Simulation summary

With r2SCAN with HSE06 band edges, we obtain for O vacancy in Sr2LaGaO5 (Fmmm) (site 8e at 0.25 0.25 0) (remark: further charges may be stable) a luminescence band width at 300 K for capture of a hole by the defect with charge +1 of 0.58 eV.
With r2SCAN with HSE06 band edges, we obtain for interstitial Sc in rhombohedral Y3ScO6 (R-3, #148) (remark: further charges may be stable) a number of singly occupied orbitals in the +3 charge state of 0.00, a number of singly occupied orbitals in the +2 charge state of 1, a number of singly occupied orbitals in the 0 charge state of 1 and a number of singly occupied orbitals in the -1 charge state of 2.
Calculations on Pb replacing Bi in tetragonal beta-Bi2O3 with r2SCAN with HSE06 band edges yield a trap level E_t − E_v (+/-) of 1.11 eV and a trap depth E_c − E_t (+/-) of 1.57 eV.
Calculations on the (110) orthorhombic ZrFe4Si2 surface (Pnnm, #58) (Si-terminated, with 2 Zr beneath) with r2SCAN yield a workfunction of 3.98 eV.
With r2SCAN, we obtain for the (10-10) trigonal BaZn2F6 surface (P-31m, #162) (terminated by 2 F, with Zn beneath, from the bulk band edges) a valence band maximum below the vacuum level of 8.03 eV.
Calculations on the (10-1) monoclinic V4As3 surface (C2/m, #12) (As-terminated, with V and VAs beneath) with r2SCAN yield a workfunction of 4.61 eV.
With r2SCAN with HSE06 band edges, we obtain for a Sm-on-Pb antisite in cubic Pb2SmAl3O8 (Pn-3m, #224) (optimal growth conditions for forming the defect) (remark: further charges may be stable; The perfect crystal gains by a distortion that a defect or a carrier set off in another calculation, so it is probably unstable at 0 K, and these numbers are for the undistorted form) a formation energy in the +1 charge state with the Fermi level at the valence band maximum of -1.53 eV, a formation energy in the 0 charge state with the Fermi level at the valence band maximum of 1.95 eV and a formation energy in the -1 charge state with the Fermi level at the valence band maximum of 6.32 eV.
Calculations on C replacing O in trigonal BaGe4O9 (P321, #150) (Wyckoff site 6g, x = 0.25, y = 0.51, z = 0.33) with r2SCAN with HSE06 band edges (remark: further charges may be stable; The perfect crystal gains by a distortion that a defect or a carrier set off in another calculation, so it is probably unstable at 0 K, and these numbers are for the undistorted form) yield a number of singly occupied orbitals in the +4 charge state of 0.00, a number of singly occupied orbitals in the +2 charge state of 0.00, a number of singly occupied orbitals in the 0 charge state of 0.00, a number of singly occupied orbitals in the -1 charge state of 1 and a number of singly occupied orbitals in the -2 charge state of 0.00.
With r2SCAN with HSE06 band edges, we obtain for vanadium replacing Ta in B-Ta2O5 (optimal growth conditions for forming the defect) (remark: further charges may be stable) a formation energy in the 0 charge state with the Fermi level at the valence band maximum of 1.36 eV, a formation energy in the -1 charge state with the Fermi level at the valence band maximum of 4.06 eV, a formation energy in the -2 charge state with the Fermi level at the valence band maximum of 7.45 eV and a formation energy in the -3 charge state with the Fermi level at the valence band maximum of 11.63 eV.
Calculations on Mg vacancy in Mg2CdTe3 (Cc) (site 4a at 0 0.08 0, in the growth that favours it most) with r2SCAN+rVV10 with HSE06 band edges (remark: further charges may be stable) yield a formation energy in the +3 charge state with the Fermi level at the valence band maximum of 1.42 eV, a formation energy in the +2 charge state with the Fermi level at the valence band maximum of 1.41 eV, a formation energy in the 0 charge state with the Fermi level at the valence band maximum of 2.31 eV, a formation energy in the -1 charge state with the Fermi level at the valence band maximum of 2.76 eV and a formation energy in the -2 charge state with the Fermi level at the valence band maximum of 4.09 eV.
Calculations on F on O's site in ZrSi2O6 (C2/c) (site 8f at 0.14 0.26 0.21) with r2SCAN with HSE06 band edges (remark: further charges may be stable) yield a zero-phonon line for hole capture in charge state 0 of 4.62 eV, a reorganization energy for hole capture by the q = 0 defect of 1.08 eV, an average phonon energy for hole capture in charge state 0 of 86 meV, a lower bound on the Huang–Rhys factor S for hole capture in charge state 0 of 12.5, a crossing-point barrier for nonradiative multiphonon hole capture by the center in charge state 0 of 2.92 eV and an E_em (radiative h⁺ capture, initial charge 0) of 3.55 eV.
Calculations on the (010) monoclinic Y4Co2InGe4 surface (C2/m, #12) (Y4Co2InGe4-terminated, with Y4Co2InGe4 beneath) with r2SCAN yield a site-projected magnetic moment of the outermost Co atoms of 1.33 μ_B.
Calculations on an O monovacancy in zircon-type HfSiO4 with r2SCAN yield a metastable trap level E_t − E_v (2+/+) of 2.63 eV, a metastable trap level E_t − E_v (+/0) of 2.26 eV, a metastable trap level E_t − E_v (0/-) of 5.51 eV and a metastable trap level E_t − E_v (-/2-) of 5.45 eV.
With r2SCAN+rVV10 with HSE06 band edges, we obtain for H at an interstitial site in alpha-V2O5 (Pmmn, #59) a trap level E_t − E_v (+/0) of 2.45 eV and a trap depth E_c − E_t (+/0) of 0.81 eV.
With r2SCAN with HSE06 band edges, we obtain for N replacing O in trigonal SrAs2O6 (P-31m, #162) a number of singly occupied orbitals in the +1 charge state of 2, a number of singly occupied orbitals in the 0 charge state of 1 and a number of singly occupied orbitals in the -1 charge state of 0.00.
With r2SCAN with HSE06 band edges, we obtain for a lattice vacancy in orthorhombic B (Pnnm, #58) (Wyckoff site 4g, x = 0.33, y = 0.98, z = 0) a ZPL of the conduction-band-to-defect transition (initial charge state +1) of 1.12 eV, a structural relaxation energy after a defect of charge +1 captures an electron of 0.20 eV, an average phonon energy ⟨ħω⟩ for electron trapping at a defect of charge +1 of 76 meV, a HR factor S, lower limit (e⁻ capture, charge state +1) of 2.6, a classical activation energy for non-radiative electron capture by a centre of charge +1 of 1.09 eV and a peak emission energy E_em for electron capture at charge +1 (if radiative) of 0.93 eV.